Calculated properties

Calculations on PdCu4Ga4 (space group I4/mmm) with DFT (r2SCAN) yield an Im ε<sub>inter</sub> at ħω = 3 eV of 12 and an Im ε<sub>inter</sub> at ħω = 5 eV of 7.2.

Calculations on BiO<sub>6</sub>PdPt (space group P-31c, #163) with DFT (r2SCAN) yield an Im ε<sub>inter</sub> at ħω = 3 eV of 4.1 and an Im ε<sub>inter</sub> at ħω = 5 eV of 7.4.